RPBE gives a threefold-coordinated Si atom with one dangling bond and three N neighbours, near the interface between Si3N4 and the polar faces of Al0.25Ga0.75N (1.0 Å into the amorphous Si3N4 from interface 2, the N face, (000-1), of Al0.25Ga0.75N against Si3N4, total charge 0, reaction: Si-H + H2O → Si-OH + H2) (remark: one path at one site in one model; not checked against measurements) an energy of the reaction's starting structure, taking the isolated uncharged passivated site plus H2O in vacuum as zero of 0.74 eV, an E_TS − [E(neutral passivated site) + E(H2O, gas)] of 2.33 eV and a final-state energy relative to the isolated neutral passivated site and gas-phase H2O of 1.01 eV.
r²SCAN predicts that a Si dangling bond (backed by two O and one Si) near the interface of SiO2 on Si(110) (1.4 Å into the amorphous SiO2 from interface 1, total charge 0, reaction: Si-F + H2O → Si-OH + HF) (remark: one path at one site in one model; not checked against measurements) has an energy of the reaction's starting structure, taking the isolated uncharged passivated site plus H2O in vacuum as zero of -0.42 eV.
HISS predicts that a Si dangling bond (backed by two Si and one Ge) near the interface of HfO2/SiO2 on Si0.75Ge0.25(001) strained to Si (0.4 Å into the Si0.75Ge0.25 from interface 1, the upper (001) face of Si0.75Ge0.25 against SiO2, total charge 0, reaction: Si-H + H2O → Si-OH + H2) (remark: one path at one site in one model; the molecule starts bonded to another atom; not checked against measurements) has an energy of the reaction's starting structure, taking the isolated uncharged passivated site plus H2O in vacuum as zero of -1.59 eV.
r2SCAN+rVV10 gives germanium dangling bond with two Ge neighbors and one O neighbor, near the interface between Ge(001) and Al2O3 (0.3 Å into the Ge from interface 2, the lower (001) face of Ge against Al2O3, total charge 0, reaction: Ge-H + H2O → Ge-OH + H2) (remark: one path at one site in one model; not checked against measurements) an energy of the reaction's starting structure, taking the isolated uncharged passivated site plus H2O in vacuum as zero of -0.05 eV, an E_TS − [E(neutral passivated site) + E(H2O, gas)] of 1.62 eV and a final-state energy relative to the isolated neutral passivated site and gas-phase H2O of 0.89 eV.
r²SCAN gives a silicon dangling bond back-bonded to three silicon atoms near the interface of HfO2 with Si(001) (0.7 Å into the Si from interface 2, the lower (001) face of Si against HfO2, total charge 0, reaction: Si-F + H2O → Si-OH + HF) (remark: one path at one site in one model; an end point may not be fully relaxed; the path dips below its start; not checked against measurements) an energy of the reaction's starting structure, taking the isolated uncharged passivated site plus H2O in vacuum as zero of -0.77 eV.
r2SCAN+rVV10 gives an As dangling bond (backed by one As, one Ga and one In) near the interface of Al2O3 on As-terminated In0.5Ga0.5As(001) (1.4 Å into the In0.5Ga0.5As from interface 2, the lower As-terminated (001) face of In0.5Ga0.5As against Al2O3, total charge 0, reaction: As-H + H2O → As-OH + H2) (remark: one path at one site in one model; an end point may not be fully relaxed; may include a change elsewhere in the stack; the path dips below its start; not checked against measurements) an energy of the reaction's starting structure, taking the isolated uncharged passivated site plus H2O in vacuum as zero of -0.95 eV.